DFT results

a bilayer of GaSe-type Ga2SSe (S-Ga-Ga-Se from the bottom) on SnS2 in AbC AbbA stacking, sites lettered from the bottom, anions in capitals, strained to a common lattice by r2SCAN+rVV10 (remark: not checked against measurements) → vdW gap d_vdW (atomic plane to atomic plane) 3.103 Å, potential step ΔV (upper minus lower vacuum) 242.2 mV, rigid-layer shear (C) mode frequency 16.8 cm⁻¹, interlayer breathing frequency ω_LB in the rigid-layer model 28.7 cm⁻¹, net number of electrons transferred per unit area from the lower layer to the upper layer -0.96 ×10¹² cm⁻²
a bilayer of GaSe-type GaInS2 (S-Ga-In-S from the bottom) on ZrS2 in AbC AccA stacking, sites lettered from the bottom, anions in capitals, strained to a common lattice by r2SCAN+rVV10 (remark: not checked against measurements) → vdW gap d_vdW (atomic plane to atomic plane) 3.086 Å, potential step ΔV (upper minus lower vacuum) -406.0 mV, rigid-layer shear (C) mode frequency 17.1 cm⁻¹, interlayer breathing frequency ω_LB in the rigid-layer model 34.1 cm⁻¹, net number of electrons transferred per unit area from the lower layer to the upper layer -0.89 ×10¹² cm⁻²
2-QL In₂S₃ film (α-In₂Se₃ prototype) with AbBcA–BaCcB stacking and an octahedral–octahedral interface, strain: -2% biaxial, stacking order: bottom → top, anions: uppercase by optB86b-vdW (remark: not checked against measurements; a layer's own planes slip at some shifts, so it may keep its form only by symmetry) → vdW gap d_vdW (atomic plane to atomic plane) 2.942 Å, potential step ΔV (upper minus lower vacuum) 11.6 mV, rigid-layer shear (C) mode frequency 14.5 cm⁻¹, interlayer breathing frequency ω_LB in the rigid-layer model 25.5 cm⁻¹, electrostatic potential offset Δφ of the upper layer relative to the lower (averaged over atomic positions) 11.2 mV